copper magnesium zirconium selenide Cu₂MgZrSe₄ in I-42m, No. 121; hybrid DFT (HSE06); calculated minimum vertical gap between the valence and conduction bands 2.12 eV; calculated Eg^SOC 2.09 eV
In₂SbP in I-42d, No. 122; hybrid DFT (HSE06); calculated minimum vertical gap between the valence and conduction bands 0.76 eV
α-LaB₃O₆; hybrid DFT (HSE06); calculated minimum vertical gap between the valence and conduction bands 7.40 eV
ZnAlSbTe in R3m, No. 160; r2SCANh; calculated minimum vertical gap between the valence and conduction bands 2.15 eV; calculated Eg^SOC 1.92 eV; theoretical density 4.91 g/cc; E_compound − E_competing phases 11 meV/atom